DFT results

According to optB88-vdW//rev-vdW-DF2, the reaction Mo(CH2CHCH2)(Cp)* → Mo(CH2CHCH2)* + (Cp)* on Mo(110) (remark: this method puts whole depositions too far uphill) has a reaction energy (each species adsorbed separately) of -0.10 eV.
According to rev-vdW-DF2, *CH2C(N)NH → *CH2C(N)N + *H on the Ni/Si-terminated NiSi(111) facet (remark: not checked against measurements) has a reaction energy (each species adsorbed separately) of 0.07 eV.
According to ωB97M-V//r²SCAN+rVV10, the reaction O-H* + WF6 → O-WF5* + HF on amorphous Al2O3 with 7.2 OH per nm² (1.11 nm² cell) (remark: not checked against measurements; one patch of a glass that a learned potential made; other bonds change too; the slab has a lower form) has a reaction energy (from the separated reactants to the adsorbed products) of -0.99 eV, a reaction energy (from the separated reactants to the separated products) of -0.31 eV and a desorption energy of the gaseous product of 0.69 eV.
At the rev-vdW-DF2 level, the reaction RhCp(CO)* → Rh(Cp)* + CO* on Rh(211) (remark: this method puts whole depositions too far uphill) shows a reaction energy (each species adsorbed separately) of -0.15 eV.